Calculated properties

Formula	Symmetry	Functional	Theoretical offset of the lowest direct gap above the band gap from the TASK meta-GGA [eV]
orthorhombic ZnBe₂S₃	#43	TASK	0.00
orthorhombic Ge₂SeS	#26	TASK	0.04